Computed values

the gas-phase dissociative ionization e⁻ + ScEtCl2 → ScCl2⁺ + C2H5 + 2 e⁻ was studied in PBE0-D3(BJ)//ωB97X-D3(BJ) (remark: not checked against measurements), where its thermodynamic threshold energy at 0 K equals 9.91 eV.
ion-pair production in the gas phase (e + TeH(NCO) → TeH⁺ + NCO⁻ + e) was studied in r²SCAN-D4//ωB97X-D3(BJ) (remark: not checked against measurements), where its thermodynamic threshold energy at 0 K equals 8.02 eV.
the gas-phase ion-pair formation e⁻ + BMe → B⁺ + CH3⁻ + e⁻ was studied in ωB97M-V//ωB97X-D3(BJ) (remark: not checked against measurements), where its thermodynamic threshold energy at 0 K equals 12.25 eV.
the gas-phase ion-pair formation e⁻ + GaF3(NCMe) → GaF3⁻ + MeCN⁺ + e⁻ (NCMe: acetonitrile) was studied in PBE0-D3(BJ)//ωB97X-D3(BJ) (remark: not checked against measurements), where its thermodynamic threshold energy at 0 K equals 11.08 eV.
Within PBE0-D3(BJ)//ωB97X-D3(BJ), the electron-induced ion-pair dissociation of gaseous C2F5CN into CF3⁺ and CF2CN⁻ (parent molecule: pentafluoropropionitrile) (remark: not checked against measurements) is found to have a thermodynamic threshold energy at 0 K of 10.74 eV.
Within ωB97M-V//ωB97X-D3(BJ), the gas-phase ion-pair formation e⁻ + Ru(EtCp)(dmpd) → Ru(dmpd)⁺ + EtCp⁻ + e⁻ (dmpd: 2,4-dimethylpentadienyl) (remark: not checked against measurements) is found to have a thermodynamic threshold energy at 0 K of 9.31 eV.
the gas-phase ion-pair formation e⁻ + Sn(tBu)(NMe2) → Sn(tBu)⁺ + NMe2⁻ + e⁻ was studied in r²SCAN-D4//ωB97X-D3(BJ) (remark: not checked against measurements), where its thermodynamic threshold energy at 0 K equals 8.65 eV.
the gas-phase ion-pair dissociation e⁻ + SbFCl2 → SbFCl⁺ + Cl⁻ + e⁻ was studied in B2GP-PLYP-D3(BJ)//ωB97X-D3(BJ) (remark: not checked against measurements), where its thermodynamic threshold energy at 0 K equals 8.36 eV.
the gas-phase dissociative electron attachment e⁻ + NtBu → tBu⁻ + N (parent molecule: tert-butylnitrene) was studied in PBE0-D3(BJ)//ωB97X-D3(BJ) (remark: not checked against measurements), where its thermodynamic threshold energy at 0 K equals 3.35 eV.
Within ωB97M-V//ωB97X-D3(BJ), the gas-phase ion-pair formation e⁻ + MoI2 → MoI⁺ + I⁻ + e⁻ (remark: not checked against measurements) is found to have a thermodynamic threshold energy at 0 K of 7.38 eV.
Within B2GP-PLYP-D3(BJ)//ωB97X-D3(BJ), the gas-phase dissociative ionization e⁻ + GaMe2(NEt2) → GaMe2⁺ + NEt2 + 2 e⁻ (remark: not checked against measurements) is found to have a thermodynamic threshold energy at 0 K of 9.34 eV.
Within B2GP-PLYP-D3(BJ)//ωB97X-D3(BJ), the gas-phase dissociative ionization e⁻ + AlMe2(Me-amd) → AlMe2⁺ + Me-amd + 2 e⁻ (Me-amd: N,N'-dimethylacetamidinato) (remark: not checked against measurements) is found to have a thermodynamic threshold energy at 0 K of 11.35 eV.
the NH2⁻ + SiF(NH2) fragmentation channel in DEA to gaseous SiF(NH2)2 was studied in r²SCAN-D4//ωB97X-D3(BJ) (remark: not checked against measurements), where its thermodynamic threshold energy at 0 K equals 2.09 eV.
Within r²SCAN-D4//ωB97X-D3(BJ), the gas-phase ion-pair dissociation e⁻ + CoOF2 → CoF2⁺ + O⁻ + e⁻ (remark: not checked against measurements) is found to have a thermodynamic threshold energy at 0 K of 12.06 eV.
the electron-induced ion-pair dissociation of gaseous W(C6H6)2 into C6H6⁺ and W(C6H6)⁻ was studied in B2GP-PLYP-D3(BJ)//ωB97X-D3(BJ) (remark: not checked against measurements; a ground state's spin is unsure), where its thermodynamic threshold energy at 0 K equals 12.61 eV.
the gas-phase dissociative ionization e⁻ + NiF(acac) → Ni(acac) + F⁺ + 2 e⁻ (acac: acetylacetonato) was studied in PBE0-D3(BJ)//ωB97X-D3(BJ) (remark: not checked against measurements), where its thermodynamic threshold energy at 0 K equals 22.03 eV.
the gas-phase dissociative ionization e⁻ + nBuNH2 → NH2CH2CH2⁺ (rearranged) + C2H5 + 2 e⁻ (parent molecule: butylamine) was studied in CCSD(T)//ωB97X-D3(BJ), where its thermodynamic threshold energy at 0 K equals 9.00 eV.
Within CCSD(T)//ωB97X-D3(BJ), the gas-phase dissociative ionization e⁻ + InMe2(SH) → InMe(SH)⁺ + CH3 + 2 e⁻ (remark: not checked against measurements) is found to have a thermodynamic threshold energy at 0 K of 9.24 eV.
Within B2GP-PLYP-D3(BJ)//ωB97X-D3(BJ), the CH2⁻ + SiH3 fragmentation channel in DEA to gaseous CH2SiH3 (parent molecule: silylmethyl radical) (remark: not checked against measurements) is found to have a thermodynamic threshold energy at 0 K of 3.57 eV.
Within CCSD(T)//ωB97X-D3(BJ), the ionizing collision of an electron with a free GeFI3 molecule producing GeFI2 + I⁺ + 2e (remark: not checked against measurements) is found to have a thermodynamic threshold energy at 0 K of 12.65 eV.
Within PBE0-D3(BJ)//ωB97X-D3(BJ), the gas-phase dissociative electron attachment e⁻ + TaCl4(NHMe) → TaCl4⁻ + NHMe (remark: not checked against measurements; a ground state's spin is unsure) is found to have a thermodynamic threshold energy at 0 K of 1.58 eV.
Within ωB97M-V//ωB97X-D3(BJ), the gas-phase dissociative ionization e⁻ + GeMe3(OH) → GeMe2(OH) + CH3⁺ + 2 e⁻ (remark: not checked against measurements) is found to have a thermodynamic threshold energy at 0 K of 13.13 eV.
the gas-phase dissociative ionization e⁻ + Bi(OtBu) → Bi⁺ + OtBu + 2 e⁻ was studied in ωB97M-V//ωB97X-D3(BJ) (remark: not checked against measurements; an atom's spin-orbit lowering may be too small), where its thermodynamic threshold energy at 0 K equals 9.53 eV.
the gas-phase dissociative ionization e⁻ + c-C2H4O → C2H3O⁺ (SMILES [CH]1CO1) + H + 2 e⁻ (parent molecule: ethylene oxide) was studied in ωB97M-V//ωB97X-D3(BJ), where its thermodynamic threshold energy at 0 K equals 11.90 eV.